First-principles data

1. single Ir adatom on the Pd(111) surface: DFT (PBEsol) distance to the nearest Pd atom (at its lowest site) 2.43 Å, height above the clean surface's outermost atom (at its lowest site) 1.74 Å, Bader charge (at its lowest site) 0.01 e, magnitude of its Hirshfeld spin moment (at its lowest site) 1.38 μB, energy in the hcp hollow less that in the fcc hollow 0.031 eV